{"compound": "amorphous InGaZnO4 of low density (4.75 g/cm³)", "system": "O atom (bonded to 1 In and 2 Ga; 3.58 Å from the defect) at interstitial H (charge +1; as a hydroxyl; nearest metals Zn at 2.4 Å, Ga at 2.5 Å, Ga at 2.6 Å, In at 2.8 Å and In at 3.0 Å)", "method": "DFT (r2SCAN)", "remark": "not checked against measurements; a learned potential made the glass; includes a lasting rearrangement of the glass; without the cell's charged background, about 0.2 eV higher per unit of positive charge; with the core hole its sign may differ", "O 1s binding energy shift in the initial-state approximation, relative to the O mean in the pristine film [eV]": 0.70, "O 1s binding energy shift in the initial-state approximation, relative to the same atom without the defect [eV]": 0.62}